Computed values

Compound & System & Functional & Remark & Result \\
\hline
(101) face of alpha-cristobalite SiO$_{2}$ carrying 4.9 hydroxyls per square nanometre as single silanols & N atom (in C12H31MoN4; bonded to C and Mo) of the adsorbed product of the step O-H* + Mo(NtBu)2(NMe2)2 → O-Mo(NtBu)(NHtBu)(NMe2)2*, coverage 0.61 per nm² & HSE06 ΔSCF on r2SCAN+rVV10 geometries & its lab check passed, but had no case like this; the product may have lower forms & N 1s XPS peak position on a binding-energy scale zeroed at the adsorbate-free surface's vacuum level and calibrated with one measured line 403.55 eV \\
amorphous HfO2 with 6.7 OH per nm² & reaction [C2H3O2]* + Hf(MeCp)2Me(OMe) → Me* + [C2H3O2]Hf(MeCp)2(OMe)* (Hf(MeCp)2Me(OMe) = methoxo(methyl)bis(methylcyclopentadienyl)hafnium) at a full inhibitor layer of acetic acid (bound by AcOH + OH* → C2H3O2* + H2O; 6.7 per nm²), 1.19 nm² cell, gas at 10 Pa & transition-state theory on optB88-vdW//r2SCAN+rVV10 & not checked against measurements; one patch of a glass that a learned potential made; other bonds change too; with estimated vibrations & Arrhenius activation energy of the surface reaction starting from the adsorbed state at 250 °C 1.98 eV; log10 k$_{fwd}$ (k$_{fwd}$ in s⁻¹, adsorbed reactant) at 250 °C -8.2; log10 k$_{r}$ (reverse reaction, k$_{r}$ in s⁻¹) at 250 °C 11.0; log10(r$_{fwd}$ / s⁻¹) per site at 250 °C, reverse reaction neglected -12.9 \\
gas-phase reaction [Hf(OiPr)4]2 → 2 Hf(OiPr)4 & - & ωB97M(2)//PBE0-D3(BJ) & not checked against measurements & ΔH$_{diss}$ at 298 K 174.9 kJ/mol \\
freestanding (101)-oriented Hf$_{0.5}$Zr$_{0.5}$O$_{2}$ thin film 8 cation layers thick, cut from the ferroelectric orthorhombic Pca2_1 phase & polar axis c, Hf and Zr in alternate planes, at +3% biaxial strain, with 1 × (OH⁻ added on the positive face and H⁺ added on the negative face) per 39 Å² cell & r2SCAN+rVV10 & not checked against measurements & CN_eff (cation layer 1 from the polarization's positive face) 5.6; CN_eff (cation layer 2 from the polarization's positive face) 6.1; CN_eff (cation layer 3 from the polarization's positive face) 6.7; CN_eff (cation layer 4 from the polarization's positive face) 6.6; CN_eff (cation layer 5 from the polarization's positive face) 6.6; CN_eff (cation layer 6 from the polarization's positive face) 6.5 \\